Q: What does r²SCAN+rVV10 give for an isolated slab of 7 cation layers cut parallel to the (010) plane of β-Ga2O3 (space group C2/m) (indices defined for lattice constants 12.2, 3.0, 5.8 Å, nothing adsorbed) (remark: not checked against measurements)?
A: The mean cation Bader charge in cation layer 1 (counted from the surface, mean of both faces) is 1.89 e, the mean cation Bader charge in cation layer 2 (counted from the surface, mean of both faces) is 1.92 e, the mean cation Bader charge in cation layer 3 (counted from the surface, mean of both faces) is 1.95 e and the mean cation Bader charge in cation layer 4 (counted from the surface, mean of both faces) is 1.96 e.

Q: What does r²SCAN+rVV10 give for an m-HfO2 (-101) slab in vacuum (P21/c, 8 cation layers) (surface loading of 3 H2O for every 35 Å² of each face) (remark: not checked against measurements)?
A: The mean cation Bader charge in cation layer 1 (counted from the surface, mean of both faces) is 2.67 e, the mean cation Bader charge in cation layer 2 (counted from the surface, mean of both faces) is 2.65 e, the mean cation Bader charge in cation layer 3 (counted from the surface, mean of both faces) is 2.65 e and the mean cation Bader charge in cation layer 4 (counted from the surface, mean of both faces) is 2.65 e.

Q: What does r²SCAN+rVV10 give for a vacuum-separated ZrO2 (110) slab containing 8 cation planes and constructed from the cubic structure (space group Fm-3m) (surface loading of 3 H2O for every 36 Å² of each face) (remark: not checked against measurements; the film left that phase as it relaxed, and what it became depends on the search; some molecules are loosely bound and turn easily; sensitive to the arrangement of H)?
A: The mean cation Bader charge in cation layer 1 (counted from the face with the higher vacuum level) is 2.69 e, the mean cation Bader charge in cation layer 2 (counted from the face with the higher vacuum level) is 2.68 e, the mean cation Bader charge in cation layer 3 (counted from the face with the higher vacuum level) is 2.68 e, the mean cation Bader charge in cation layer 4 (counted from the face with the higher vacuum level) is 2.68 e, the mean cation Bader charge in cation layer 5 (counted from the face with the higher vacuum level) is 2.68 e and the mean cation Bader charge in cation layer 6 (counted from the face with the higher vacuum level) is 2.68 e.

Q: What does r²SCAN+rVV10 give for brookite TiO2(111) (Pbca, free-standing slab, 6 cation layers) (indices defined for lattice constants 9.2, 5.4, 5.1 Å, nothing adsorbed) (remark: not checked against measurements)?
A: The mean cation Bader charge in cation layer 1 (counted from the surface, mean of both faces) is 2.29 e, the mean cation Bader charge in cation layer 2 (counted from the surface, mean of both faces) is 2.34 e and the mean cation Bader charge in cation layer 3 (counted from the surface, mean of both faces) is 2.35 e.